## NaLi2RuF6 (space group R3)
r2SCAN shifted to the HSE06 gap results
absorption threshold for vertical transitions at α = 1 μm⁻¹: 2.83 eV
calculated offset of the absorption onset above the band gap: 0.01 eV
absorption threshold for vertical transitions at α = 10 μm⁻¹: 7.00 eV
direct absorption coefficient at 589 nm: 0.00 per μm
ideal PCE at 0.5 μm absorber thickness (direct transitions only): 0.9 %